Calculated properties

Formula  Symmetry  Case  Theory  Result
ordered LaTa0.5Nb0.5O4  #8  m/n superlattice, m = 2, n = 2  r²SCAN  mean nearest-neighbour (NN) distance of tantalum for a coordination number of 6 1.991 angstrom; mean nearest-neighbour (NN) distance of niobium for a coordination number of 6 1.992 angstrom
MoTa2ZrS8  #8  -  r2SCAN+D3(BJ)  mean nearest-neighbour (NN) distance of tantalum for a coordination number of 6 2.465 angstrom
TaBiO4  #13  -  r²SCAN  mean nearest-neighbour (NN) distance of tantalum for a coordination number of 6 2.012 angstrom